DFT results

Within r²SCAN on HSE06 geometries, a B interstitial (B_{i}) in c-BN (charge +2, spin 1/2, about C3v symmetry, nucleus: N with 4 B at 1.57 Å, 2.26 Å from the atom with the most spin) (remark: this charge is never the stable one) is found to have a quadrupole coupling eQVzz/h of ¹⁴N of -0.32 MHz and a net spin on the atom (in its Voronoi cell) of 0.013 electrons.
B incorporated on the Si sublattice (BSi) in sinoite (Si2N2O) (charge 0, spin 1/2, about C1 symmetry, nucleus: N with 1 B at 1.70 Å and 2 Si at 1.79 to 1.81 Å, with the most spin) was studied in r²SCAN on HSE06 geometries, where its quadrupole coupling eQVzz/h of ¹⁴N equals 3.22 MHz and its net spin on the atom (in its Voronoi cell) equals 0.705 electrons.
Interstitial Ta in β-Si3N4 in P63/m (charge 0, spin 1/2, about S6 symmetry, nucleus: N with 3 Si at 1.72 to 1.74 Å, 3.34 Å from the atom with the most spin, mean of 6 alike) was studied in r²SCAN on HSE06 geometries, where its quadrupole coupling eQVzz/h of ¹⁴N equals -2.28 MHz and its net spin on the atom (in its Voronoi cell) equals 0.021 electrons.
Within r²SCAN on HSE06 geometries, a pair made of a N monovacancy and O incorporated on the N sublattice (VN–ON) in AlN (charge +1, spin 1/2, about Cs symmetry, nucleus: N with 4 Al at 1.88 to 1.90 Å, 3.56 Å from the atom with the most spin, mean of 2 alike) is found to have a quadrupole coupling eQVzz/h of ¹⁴N of -0.33 MHz and a net spin on the atom (in its Voronoi cell) of 0.031 electrons.
N incorporated on the O sublattice (NO) in quartz-type GeO2 (charge 0, spin 1/2, about C1 symmetry, nucleus: N with 2 Ge at 1.82 to 1.83 Å, part of the defect and with the most spin) was studied in HSE (remark: the sign means little, as η is near 1), where its quadrupole coupling eQVzz/h of ¹⁴N equals 4.41 MHz and its field-gradient asymmetry η equals 0.92.
A pair made of a Zn interstitial and N incorporated on the O sublattice (Zn_{i}–N_{O}) in ZnO (charge +2, spin 1/2, about C1 symmetry, nucleus: N with 5 Zn at 1.97 to 2.20 Å, part of the defect and with the most spin) was studied in r²SCAN on HSE06 geometries, where its quadrupole coupling eQVzz/h of ¹⁴N equals 3.77 MHz and its net spin on the atom (in its Voronoi cell) equals 0.605 electrons.
Within r²SCAN on HSE06 geometries, B on Ga's site next to interstitial N in wurtzite GaN in P63mc (charge 0, spin 1/2, about Cs symmetry, nucleus: N with 1 N at 1.35 Å and 3 Ga at 1.94 to 2.01 Å, 1.35 Å from the atom with the most spin) is found to have a quadrupole coupling eQVzz/h of ¹⁴N of -2.76 MHz and a net spin on the atom (in its Voronoi cell) of 0.223 electrons.
A pair made of N incorporated on the O sublattice and N incorporated on the O sublattice (NO–NO) in monoclinic HfO2 in P21/c (charge +2, spin 1, on the O site with 3 Hf at a mean 2.08 Å and the O site with 3 Hf at a mean 2.08 Å, about C1 symmetry, nucleus: N with 1 N at 1.27 Å and 3 Hf at 2.26 to 2.35 Å, part of the defect, 1.27 Å from the atom with the most spin) was studied in r²SCAN on HSE06 geometries, where its quadrupole coupling eQVzz/h of ¹⁴N equals -1.70 MHz and its net spin on the atom (in its Voronoi cell) equals 0.733 electrons.
Within PBEsol on HSE06 geometries, N on O's site next to a vacancy of O in HfZrO4 in Pc (polar orthorhombic phase, Hf and Zr in alternate (001) planes, charge 0, spin 1/2, on the O site with 1 Hf and 2 Zr at a mean 2.11 Å and the O site with 2 Hf and 2 Zr at a mean 2.19 Å, about C1 symmetry, nucleus: N with 2 Zr at 2.07 to 2.23 Å and 2 Hf at 2.13 to 2.15 Å, part of the defect, 4.47 Å from the atom with the most spin) (remark: the sign means little, as η is near 1) is found to have a quadrupole coupling eQVzz/h of ¹⁴N of -0.64 MHz.
A pair made of N incorporated on the O sublattice and Al incorporated on the Si sublattice (NO–AlSi) in α-quartz SiO2 (charge +1, spin 1/2, about C1 symmetry, nucleus: N with 1 O at 1.34 Å, 1 Si at 1.82 Å and 1 Al at 1.92 Å, part of the defect and with the most spin) was studied in r²SCAN on HSE06 geometries (remark: the sign means little, as η is near 1), where its quadrupole coupling eQVzz/h of ¹⁴N equals -5.34 MHz.
Within r²SCAN on HSE06 geometries, a pair made of O in an interstitial position and a N substitutional (O_{i}–N_{Si}) in Si (charge 0, spin 1/2, about C1 symmetry, nucleus: N with 3 Si at 1.79 to 1.85 Å, part of the defect, 3.21 Å from the atom with the most spin) is found to have a quadrupole coupling eQVzz/h of ¹⁴N of -2.74 MHz and a net spin on the atom (in its Voronoi cell) of 0.056 electrons.
A pair made of N incorporated on the O sublattice and C incorporated on the O sublattice (NO–CO) in beta-Ga2O3 in C2/m (charge 0, spin 1/2, on the O site with 3 Ga at a mean 1.87 Å and the O site with 3 Ga at a mean 1.87 Å, about Cs symmetry, nucleus: N with 1 C at 1.43 Å and 3 Ga at 1.97 to 2.06 Å, part of the defect, 1.43 Å from the atom with the most spin) was studied in DD-PBE0 on HSE06 geometries (remark: this charge is never the stable one; the sign means little, as η is near 1), where its quadrupole coupling eQVzz/h of ¹⁴N equals -1.90 MHz.